Simulation summary

Sc2Au2Sn (P4/mbm), r2SCAN structure / r²SCAN + Boltzmann transport with a constant mean free path (remark: this method missed its lab check; the bands' parts of the mean Hall coefficient nearly cancel, so unequal scattering could change even its sign; so anisotropic that a polycrystal's value can lie far from the mean) / ordinary weak-field Hall coefficient at 295 K (negative if electron-like) (field along a) -1.52 ×10⁻¹⁰ m³/C / ordinary weak-field Hall coefficient at 295 K (negative if electron-like) (field along c) 8.48 ×10⁻¹⁰ m³/C / ordinary weak-field Hall coefficient at 295 K (negative if electron-like) (averaged over directions) 1.82 ×10⁻¹⁰ m³/C
a free-standing (001) film of 6 cation layers cut from monoclinic (P21/c) HfO2, with 2 H2O taken up on each face per 26 Å² cell / r²SCAN+rVV10 (remark: not checked against measurements) / mean bond length of O bound to 2 cations (at the surface) 2.04 Å / mean Bader charge of O bound to 2 cations (at the surface) -1.28 e / mean bond length of O bound to 3 cations (at the surface) 2.09 Å / mean Bader charge of O bound to 3 cations (at the surface) -1.30 e / mean bond length of O bound to 4 cations (at the surface) 2.20 Å / mean Bader charge of O bound to 4 cations (at the surface) -1.34 e
(100) 180° domain wall in orthorhombic Pca21 ZrO2, with the tetragonal pattern reversed and the polar layers in register, strained across the polar axis by +1.5% along a and 0% along b / HSE06 on r²SCAN+rVV10 geometries (remark: not checked against measurements) / calculated band gap (of a single domain, on the supercell's k-mesh) 5.5 eV / calculated band gap (with the walls, on the supercell's k-mesh) 5.2 eV / valence band edge relative to a single domain's 0.18 eV / conduction band edge relative to a single domain's -0.09 eV
h-BN, sodium in an interstitial position / HSE06 (remark: a lower state may be missing; a further charge may be stable; this method missed its lab check) / highest stable charge 1 e / lowest stable charge 0.00 e
the gas-phase dissociation ZrCp(OH)3 → Zr(OH)3 + Cp / B2GP-PLYP-D3(BJ)//ωB97X-D3(BJ) (remark: not checked against measurements) / bond dissociation energy at 0 K 4.06 eV
InGaZnO4 (amorphous), O atom (bonded to 1 In, 1 Ga and 1 Zn; to 2 In, 1 Ga and 1 Zn without the defect; 2.54 Å from the defect) at an O vacancy holding one H (charge -1; as H on metal; the missing O was bonded to 3 In and 1 Zn; nearest metals Zn at 1.6 Å, In at 2.0 Å, In at 2.3 Å, In at 2.5 Å and Ga at 3.6 Å) / HSE06 on r²SCAN geometries (remark: such values missed their lab check; a learned potential made the glass; metals trap two of the electrons, and in HSE06 such forms are almost never as stable as charge +1) / quadrupole coupling C_Q of ¹⁷O 4.87 MHz
reaction acac* → CH3C(O)CHC(CH2)O* + H* on Ni/Si-terminated NiSi(010) (axes b < a < c), acac: acetylacetonate / rev-vdW-DF2 (remark: this method missed its lab check) / activation barrier from the adsorbed reactant 1.08 eV
Ir (Fm-3m), free-standing [100] NW (diameter 0.84 nm), 15 atoms per repeat / r2SCAN (remark: the relaxation wasn't fully converged; magnetic here, unlike the bulk, perhaps spuriously; functionals differ widely on its moments; a lower magnetic state may have been missed) / largest atomic magnetic moment 0.86 μB / lowest atomic magnetic moment (negative if opposed to the largest) -0.60 μB / net sum of the atomic magnetic moments (per 15-atom cell) 3.80 μB
gas-phase ion-pair formation e⁻ + Se(iPr) → Se⁻ + iPr⁺ + e⁻ / ωB97M-V//ωB97X-D3(BJ) (remark: not checked against measurements) / thermochemical threshold energy at 0 K 7.79 eV
OH-terminated amorphous Al2O3 (7.2 OH nm⁻²), reaction O-[C4H12NSi]* + MoOF4 → O-MoOF3* + [C4H12NSi]F at a full inhibitor layer of bis(dimethylamino)dimethylsilane (bound by SiMe2(NMe2)2 + H* → SiC4H12N* + C2H7N; 1.8 per nm²), 1.11 nm² cell / r²SCAN+rVV10 (remark: not checked against measurements; one patch of a glass that a learned potential made; other bonds change too; the slab has a lower form) / reaction energy (from the separated reactants to the adsorbed products) -1.05 eV / reaction energy (from the separated reactants to the separated products) -0.39 eV
amorphous Ga-Zn oxide (Ga:Zn = 1:5), Zn atom (neighbours O at 1.92, 1.97 and 2.00 Å; H at 1.67 Å; nearest metal Zn at 2.97 Å; 1.67 Å from the defect) at an O vacancy holding one H (charge +1; as H on metal; the missing O was bonded to 4 Zn; nearest metals Zn at 1.7 Å, Zn at 2.1 Å, Zn at 2.8 Å, Zn at 3.2 Å and Zn at 3.6 Å) / r2SCAN (remark: not checked against measurements; a learned potential made the glass; includes a lasting rearrangement of the glass; without the cell's charged background, about 0.2 eV higher per unit of positive charge; with the core hole its sign may differ) / initial-state Zn 1s binding-energy shift (relative to its element's mean in the defect-free film) 0.31 eV / initial-state Zn 1s binding-energy shift (relative to the same atom without the defect) 0.48 eV
tetragonal (P42/nmc) ZrO2 with Si on 6.25% of the cation sites, clamped to the polar phase's (001) plane at +2% biaxial strain, in its own lowest orientation, one quasi-random Zr30Si2O64 cell / r²SCAN+rVV10 (remark: the tetragonal cell is distorted, and is tetragonal only on average) / volume per cation site 34.79 Å³ / mean in-plane stress (positive if tensile) 6.1 GPa
dissociative electron capture by Co(O2CH) to form Co + O2CH⁻ in the gas phase / r²SCAN-D4//ωB97X-D3(BJ) (remark: not checked against measurements) / thermochemical threshold energy at 0 K 0.47 eV
In-Ga-Zn oxide (amorphous, 1:3:6 metal atomic ratio), Zn atom (bonded to 4 O; 3.43 Å from the defect) at an O vacancy holding two H (charge +2; as one H on metal and a hydroxyl; the missing O was bonded to 1 Ga and 3 Zn; nearest metals Ga at 1.7 Å, Zn at 2.0 Å, Zn at 2.1 Å, Zn at 2.4 Å and Ga at 3.3 Å) / r2SCAN (remark: such values missed their lab check; a learned potential made the glass; includes a lasting rearrangement of the glass) / quadrupole coupling C_Q of ⁶⁷Zn 18.4 MHz / field-gradient asymmetry η 0.45
NH2- and NH-covered beta-phase Si3N4(0001) (6.0 and 6.0 per nm², respectively), C atom (in C9H24HfN3; bonded to 2 H, N and C; one of 3 alike) of the adsorbed product of the step N-H* + Hf(NEtMe)4 → N-Hf(NEtMe)3* + HNEtMe, coverage 0.67 per nm² / r²SCAN on r²SCAN+rVV10 geometries (remark: the product may have lower forms) / Bader charge of C (ground state) 0.41 e / Bader charge of C (with the core hole, counting its charge) -0.74 e / adsorbate's gain of Bader electrons with the core hole (which overstates the charge transfer) 0.12 / range of the initial-state C 1s shifts over the like atoms (highest less lowest) 0.28 eV
gas-phase reaction [GaCl2Br]2 → 2 GaCl2Br / CCSD(T)//PBE0-D3(BJ) / dissociation enthalpy at 298 K 93.0 kJ/mol
Σ11 (77-1)/(-5-57)[1-10] asymmetric tilt grain boundary in rock-salt MgO / PBEsol (remark: not checked against measurements) / work of separation 2.41 J/m²
AlN (wurtzite), Ca content 4.17% and Zr content 4.17% of cation sites, stress-free, one quasi-random Al44Ca2Zr2N48 cell / r²SCAN+rVV10 / mean Born effective charge of N (perpendicular to c) -2.59 e / mean Born effective charge of N (along c) -2.75 e
the aqueous equilibrium C3H8NO2⁺ ⇌ C3H7NO2 + H⁺, ligand, in any protonation state: β-alaninate / r²SCAN-D4/SMD//B3LYP-D4 with 12 explicit outer waters (remark: the method's mean absolute error on like measurements is 2.0 log units) / pKa at 25 °C 0.6
In-Ga-Zn oxide (amorphous, 4:1:1 metal atomic ratio), 12 Zn atoms, defect-free, quenched sample 4 / HSE06 on r²SCAN geometries (remark: such values missed their lab check; a learned potential made the glass) / mean size of the quadrupole coupling C_Q of ⁶⁷Zn (over all) 22.4 MHz / mean size of the quadrupole coupling C_Q of ⁶⁷Zn (over the 6 bonded to 4 O) 24.4 MHz / mean size of the quadrupole coupling C_Q of ⁶⁷Zn (over the 6 bonded to 5 O) 20.4 MHz
amorphous In-Ga mixed oxide with a molar In-to-Ga ratio of 3:1, O atom (of a hydroxyl; neighbours In at 2.22 Å (which has 6 O), In at 2.26 Å (6 O), In at 2.60 Å (7 O); H at 0.975 Å; 0.97 Å from the defect) at interstitial H (charge +1; as a hydroxyl; nearest metals In at 2.6 Å, In at 2.7 Å, In at 2.8 Å, Ga at 2.9 Å and In at 3.5 Å) / HSE06 ΔSCF on r²SCAN geometries (remark: a learned potential made the glass; without the cell's charged background, about 0.2 eV higher per unit of positive charge) / core-level O 1s binding-energy shift (relative to its element's mean in the defect-free film) 1.54 eV
antipolar orthorhombic (Pbca) Hf0.5Zr0.5O2 with Sc on 6.25% of the cation sites and compensating vacancies on 1.56% of the O sites, clamped to the polar phase's (111) plane at 0% biaxial strain, in its own lowest orientation, one quasi-random Hf15Zr15Sc2O63 cell / r²SCAN+rVV10 / effective coordination number of Sc 6.3 / mean bond length of Sc 2.143 Å / effective coordination number of Hf 6.8 / mean bond length of Hf 2.133 Å / effective coordination number of Zr 6.7 / mean bond length of Zr 2.146 Å
RhH(PF3)2(a) → RhH(PF3)(a) + PF3(a) on the rhodium (111) surface / RPBE//rev-vdW-DF2 (remark: this method puts whole depositions too far uphill; a bond is so stretched that an adsorbate may be little more than its pieces; a ligand is bound by another atom than usual) / reaction energy (each species adsorbed separately) -0.08 eV
CoSi (P213), randomly distributed substitutional B on Si sites, 3.1 per 100 lattice sites, or 6% of the Si sites / LDA on PBEsol geometries / density of states at the Fermi level 0.45 states/(eV atom)